Simulation summary

| compound | symmetry | theory | colour CIELAB (L*) | colour CIELAB (a*) | colour CIELAB (b*) | colour CIELAB (C*) |
|---|---|---|---|---|---|---|
| SrYPt₂As₂ | P6₃/mmc | r²SCAN | 71 | -1 | 15 | 15 |
| NiRh₂InC | P4/mmm | r²SCAN | 74 | -4 | 4 | 6 |
| AuSbTe2 | R-3m | r²SCAN+rVV10 | 93 | 0.00 | 0.00 | 1 |
| B2 OsAl | - | r²SCAN | 84 | 11 | 58 | 59 |
| HfCu₂ | I4/mmm | r²SCAN | 78 | -2 | 7 | 7 |
| LaTa₂N₄ | Cmcm | r²SCAN | 63 | 2 | -2 | 3 |
| Y₄RuAl | C2/c | r²SCAN | 75 | 1 | 0.00 | 1 |
| Sc2MgC | R-3m | r²SCAN | 77 | -5 | 0.00 | 5 |
| BaIr₂Ga₉ | P6/mmm | r²SCAN | 82 | 0.00 | 1 | 1 |
| Hf2Rh5Al | Pbam | r²SCAN | 77 | -1 | 0.00 | 1 |
| WNi2Pt | Pnma | r²SCAN | 83 | -1 | 0.00 | 1 |
| PrCoAl₄ | Pmma | r²SCAN | 78 | 1 | 1 | 1 |
| Mg₂AgIn₃ | Pmm2 | r²SCAN | 93 | -1 | 0.00 | 1 |
| SrPtAs₂ | Cmcm | r²SCAN | 74 | 1 | 10 | 10 |
| Sr₂Pd₂Cu | Immm | r²SCAN | 72 | 3 | 2 | 3 |
| Au₅In₂Ge | P1 | r²SCAN | 90 | 0.00 | 4 | 4 |